PbBi₄Te₇ (No. 164), conduction electrons | r2SCAN + SOC (remark: The undoped crystal's own electrons and holes change the coefficient by 10 μV/K or more up to 10¹⁹ per cm³ at 300 K, up to 10¹⁹ at 600 K and up to 10²⁰ at 900 K, and the second set's often at heavier doping and lower temperature too. Those values, of which some even have their sign reversed, hang on the gap, and on giving electrons and holes the same relaxation time. r2SCAN usually makes a gap too narrow. HSE06 gives these bands a gap of 0.07 eV) | Seebeck coefficient at 900 K and a carrier concentration of 1e+18 cm⁻³ 4 uV/K | Seebeck coefficient at 900 K and a carrier concentration of 1e+19 cm⁻³ -14 uV/K
KHg₂InSe₄ (No. 23) | r2SCAN+rVV10 | principal EFG component V_zz at the Hg site -61.6 ×10²¹ V/m² | η_Q(Hg) 0.12
orthorhombic calcium metastannate, Cl substitutional on O, 4c position, (x, y, z) = (0.46, 0.25, 0.6), growth chemical potentials minimizing the defect's E_form | r2SCAN with HSE06 band edges (remark: further charges may be stable) | formation energy at the VBM for charge state +1 -0.73 eV
BaYAu (No. 129) | r2SCAN meta-GGA | Ba 5d PDOS at E_F (states/eV/Ba atom) 1.16 | Y 4d PDOS at E_F (states/eV/Y atom) 1.26 | Au 5d PDOS at E_F (states/eV/Au atom) 0.058